An In atom (neighbours O at 2.11, 2.13, 2.14 and 2.22 Å; nearest metal Ga at 3.14 Å; 1.69 Å from the defect) with the most spin in its sphere at an O vacancy holding one H (charge 0; as H on metal; the missing O was bonded to 1 In, 1 Ga and 2 Zn; nearest metals In at 1.7 Å, In at 2.2 Å, In at 2.3 Å, Zn at 2.9 Å and Ga at 3.4 Å) in amorphous In-Ga-Zn oxide (In:Ga:Zn = 4:2:3) was studied in r2SCAN (remark: not checked against measurements; a learned potential made the glass; this method's Ga and In couplings were 30 to 70% too small in two measured radicals; the isotropic part lacks core polarization; this form is never the stable one in HSE06), where its ¹¹⁵In isotropic hyperfine coupling constant equals 2253 MHz, its principal value of A(¹¹⁵In) with the smallest magnitude equals 2171 MHz, its principal value of A(¹¹⁵In) with the second-largest magnitude equals 2174 MHz and its principal value of A(¹¹⁵In) with the largest magnitude equals 2415 MHz.
Within LAK on r²SCAN geometries, an O atom (bonded to 2 Ga and 1 Zn at 1.84 to 1.98 Å) in low-density a-InGaZnO$_{4}$ (ρ = 5.24 g/cm³) (defect-free, melt-quenched sample 3) (remark: such values missed their lab check; a learned potential made the glass) is found to have a ¹⁷O quadrupolar coupling constant C_Q of 4.84 MHz.
The reaction O-H* + Al(iBu)3 → O-Al(iBu)2* + isobutane (Al(iBu)3 = triisobutylaluminium) on OH-terminated amorphous SiO$_{2}$ (4.1 OH nm⁻²) (1.45 nm² surface unit cell, gas-phase pressure of 10 Pa) was studied in transition-state theory on r²SCAN+rVV10 (remark: this method missed its lab check on sticking probabilities; one patch of a glass that a learned potential made; the adsorbed and transition states count from slightly different forms of the surface; the reference surface relaxed to a lower form; the slab has a lower form), where its log10 of the net rate per site in s⁻¹ at 150 °C, for this reaction in the absence of competing ones equals 4.3, its log10 of the net rate per site in s⁻¹ at 250 °C, for this reaction in the absence of competing ones equals 4.2, its log10 of the net rate per site in s⁻¹ at 350 °C, for this reaction in the absence of competing ones equals 4.2 and its log10 of the net rate per site in s⁻¹ at 450 °C, for this reaction in the absence of competing ones equals 3.9.
Within rev-vdW-DF2, the reaction Ti(Cp)* + H* → Ti* + CpH* on N/Ti-terminated TiN(100) is found to have a stretched Ti-C bond length in the TS geometry (bond breaking) of 3.08 Å, a length of the forming C-H bond in the transition state of 1.16 Å, a modulus of the imaginary harmonic frequency of the transition structure on a rigid slab of 103 cm^-1, a q$_{ads}$(TS), net Bader charge of 0.25 e and a zero-point energy correction to the forward activation energy of 0.04 eV.
Within scalar-relativistic r²SCAN, the scandium–zirconium neutral-atom pair in isolation (lowest electronic state found, classical scattering, repulsive part of the potential, vs. center-of-mass energy) (remark: not checked against measurements) is found to have a momentum-transfer cross section at 100 eV of 4.01 Å², a momentum-transfer cross section at 300 eV of 2.47 Å², a momentum-transfer cross section at 1000 eV of 1.30 Å² and a momentum-transfer cross section at 3000 eV of 0.634 Å².
A surface Ti atom (bonded to 8 Si, and to O of the adsorbate; level with the adsorbate-free surface's top heavy atom; one of 2 alike) beside intact adsorbed hexafluoroacetylacetone (enol) on bare C54-phase TiSi$_{2}$(001) (θ = 0.64 nm⁻²) was studied in r²SCAN ΔSCF on r²SCAN+rVV10 geometries (remark: its lab check passed, but had no case like this; the thin slab distorts; the surface is metastable, as it has a lower form; its calibration, in a metal, may not carry over), where its Fermi-referenced Ti 2p3/2 XPS binding energy calibrated to a single measured peak equals 453.99 eV.
Within transition-state theory on ωB97M-V//r²SCAN+rVV10, Si2H6 adsorbed on Si0.5Ge0.5(100)-(2×1), with one Cl on each dimer atom (1.22 nm² cell, gas at 10 Pa) (remark: not checked against measurements; a lower, reacted state exists; one random arrangement of the alloy) is found to have a log10(equilibrium coverage) of the molecularly adsorbed species at 250 °C, as a fraction of sites and with reactions neglected of -8.7.
A Si-for-In substitution in bixbyite In$_{2}$O$_{3}$ (In(S$_{6}$) site, q = +1, without phonon-carrier scattering, n$_{def}$ = 1e20 cm⁻³) was studied in HSE06 (partly with r²SCAN force constants) + T-matrix and Boltzmann transport (remark: the same calculation in r2SCAN missed its lab check on dopants that give free carriers; the defect's scattering is probably a little low), where its mean defect scattering rate of 0.5 THz phonons equals 0.014 ns⁻¹, its mean defect scattering rate of 1 THz phonons equals 0.24 ns⁻¹, its mean defect scattering rate of 1.5 THz phonons equals 1.3 ns⁻¹, its mean defect scattering rate of 2 THz phonons equals 4.4 ns⁻¹, its mean defect scattering rate of 3 THz phonons equals 33 ns⁻¹ and its mean defect scattering rate of 4 THz phonons equals 59 ns⁻¹.
Within rev-vdW-DF2, P substituting for one Sc atom in the outermost atomic layer of Sc-terminated ScSi(010) (axes c < a < b, P relaxes off the site) (remark: this method missed its lab check on pure metals; run without spin, though it may be magnetic; metastable, as the impurity lies over 1 eV lower away from the site) is found to have a substitutional incorporation energy (P source: gaseous PH$_{3}$ minus 3/2 H$_{2}$, Sc sink: crystalline Sc) of 1.46 eV and a segregation energy ΔE$_{seg}$ referenced to a like site 4.8 Å beneath the surface (negative values favour this site) of -1.15 eV.
the gas-phase dissociative electron attachment e⁻ + BH2(vinyl) → BH(vinyl) + H⁻ was studied in CCSD(T)//ωB97X-D3(BJ) (remark: not checked against measurements), where its 0 K thermochemical limit for the reaction equals 3.72 eV.
Si(nPr)(OMe)3 adsorbed on bare Cu2O(111) (associative (non-dissociative) adsorption at 0.81 nm⁻²) was studied in RPBE-D3//r²SCAN+rVV10 (remark: not checked against measurements), where its adsorbate binding energy E$_{b}$ (more negative = stronger binding) equals -1.87 eV.
gaseous PbOCl2⁺ (doublet, cation of: dichlorooxolead) was studied in ωB97X-D3(BJ), where its harmonic frequency ω_1 (of 6 modes, lowest first) equals 75 cm^-1, its harmonic frequency ω_2 (of 6 modes, lowest first) equals 98 cm^-1, its harmonic frequency ω_3 (of 6 modes, lowest first) equals 104 cm^-1, its harmonic frequency ω_4 (of 6 modes, lowest first) equals 391 cm^-1, its harmonic frequency ω_5 (of 6 modes, lowest first) equals 424 cm^-1 and its harmonic frequency ω_6 (of 6 modes, lowest first) equals 603 cm^-1.